{"formula": "α-cristobalite SiO₂(101) with 4.9 single Si-OH groups per nm²", "case": "reaction O-H* + Mn(EtCp)2 → O-Mn(EtCp)* + EtCpH (first ligand exchange), cell cross-section 1.63 nm² parallel to the surface", "xc": "r2SCAN+rVV10", "remark": "this method missed its lab check on barriers; a higher saddle may lie on the way; a spin crossing wasn't calculated", "activation energy with respect to the adsorbed reactant [eV]": 0.67, "reverse barrier height with respect to the products in their adsorbed state [eV]": 0.68, "overall activation energy, largest rise from any state to a later one, with desorption included [eV]": 1.12}
{"formula": "am-Ga₂O₃", "case": "O atom (bonded to 3 Ga at 1.83 to 1.99 Å) (the higher in coupling of 2 such), sample 4, generated by quenching, no defect introduced", "xc": "HSE06 on r2SCAN geometries", "remark": "such values missed their lab check; a learned potential made the glass", "C_Q(¹⁷O) [MHz]": 6.74}
{"formula": "gas-phase reaction Ge(OMe)4 + H2S → Ge(OMe)3(SH) + MeOH", "xc": "ωB97M(2)//PBE0-D3(BJ)", "remark": "not checked against measurements; the barrier from the reactants' complex may be much higher", "HTS − ΣH(separated reactants) at 298 K, one step [kJ mol⁻¹]": 74.8}
{"formula": "amorphous mixed oxide of indium, gallium and zinc in the atomic proportions 2:1:1", "case": "Zn atom (bonded to 5 O; 3.10 Å from the defect) at interstitial H (charge -1; as H on metal; nearest metals Zn at 1.7 Å, In at 1.9 Å, In at 2.6 Å, Zn at 2.7 Å and In at 3.0 Å)", "xc": "LAK on r2SCAN geometries", "remark": "such values missed their lab check; a learned potential made the glass; usually not the lowest form at this charge", "⁶⁷Zn quadrupole coupling constant (C_Q) [MHz]": 24.3}
{"formula": "O on Se's site beside a vacancy of Se across the layer in free-standing monolayer 2H-WSe2", "xc": "rev-vdW-DF2", "remark": "not checked against measurements", "E^f[D^0] with O₂ gas and solid Se as reservoirs [eV]": 0.66}
{"formula": "gaseous Hf(NH2)2(NMe2)", "case": "name: diamido(dimethylamido)hafnium", "xc": "PBE0-D3(BJ)//ωB97X-D3(BJ)", "remark": "not checked against measurements", "vertical ionization potential [eV]": 5.76, "adiabatic ionization potential [eV]": 5.59, "vertical first electron affinity [eV]": 0.05, "adiabatic electron affinity (AEA) [eV]": 0.15, "VDE of the anion [eV]": 0.37}
{"formula": "an isolated pair of neutral F and Lu atoms", "case": "lowest electronic state found, relative to the separate atoms", "xc": "scalar-relativistic Hartree-Fock", "remark": "not checked against measurements", "interaction energy at a separation of 1.1 Å [eV]": 33.35, "interaction energy at a separation of 1.2 Å [eV]": 18.90, "interaction energy at a separation of 1.3 Å [eV]": 9.406, "interaction energy at a separation of 1.4 Å [eV]": 3.154, "interaction energy at a separation of 1.5 Å [eV]": -0.858, "interaction energy at a separation of 1.6 Å [eV]": -3.325}
{"formula": "single Ru adatom on Cu(111) with Bi in a quarter of its top layer", "xc": "transition-state theory on RPBE with r2SCAN+rVV10's prefactor", "remark": "not checked against measurements; the adatom is metastable, as it's lower once it enters or rearranges the surface; the saddle is unconfirmed; functionals disagree on its spin; the added element's arrangement is assumed", "single-path hopping rate in the most favorable direction at 25 °C [s⁻¹]": 760, "single-path hopping rate in the most favorable direction at 100 °C [s⁻¹]": 62000, "single-path hopping rate in the most favorable direction at 250 °C [s⁻¹]": 9.5e+06, "single-path hopping rate in the most favorable direction at 400 °C [s⁻¹]": 1.5e+08}